According to full matrix elements in PBEsol, on HSE06's bands, rhombohedral K3Au3Sb2 (R-3m) (carriers: electrons) has a mobility of electrons from a full-matrix-element calculation of 220 cm²/Vs.

According to full matrix elements in PBEsol, on HSE06's bands, BaZnO2 (P3121) (carriers: electrons) has a mobility of electrons from a full-matrix-element calculation of 64 cm²/Vs.